DFT results

Platinum on the silicon site at the undissociated 60° dislocation in Si (elemental silicon) [Fd-3m] (Burgers vector 1/2⟨110⟩, line along ⟨110⟩, glide plane (111), core structure: glide set, with a 5/7 ring and its core atoms paired along the line, one defect per 15.4 Å of line) was studied in HSE06 on r2SCAN geometries (remark: the same calculation in r2SCAN missed its lab check), where its binding energy to the dislocation (positive if they attract, Fermi level 0.23 eV above the valence band) equals 1.70 eV and its binding energy to the dislocation (positive if they attract, Fermi level 0.73 eV above the valence band) equals 1.82 eV.